Computed values

compound & space group & system & functional & computed surface band gap [eV] \\
\hline
Ca$_{2}$AlSbO$_{6}$ & P2$_{1}$/c & (010) facet, terminated by 2 O, with Ca beneath & DFT-r2SCAN & 2.17 \\
Ag$_{2}$HgSnS$_{4}$ & I$\bar{4}$2m & (001) facet, terminated by a half-occupied layer of Ag, with 2 S beneath & r²SCAN+rVV10 & 0.27 \\